Calculated properties

crystal  symmetry  case  theory  remark  result
WMo7  R-3m  neutral Mo vacancy (site 2 of 3), 32-atom cell  DFT (PBEsol)  doubtful  N(E) within ~0.4 eV of E_F 0.602 states/eV per atom
SrSnS2F  P4/nmm  -  DFT (PBEsol)  -  N(E) within ~0.4 eV of E_F 0.209 states/eV per atom
LaUAs2  P4/mmm  -  PBEsol+D3(BJ)  -  computed VBM–CBM gap 0.00 eV
Fe2S3  R-3c  -  DFT (PBEsol)  -  average volume per atom 13.1 Å³ per atom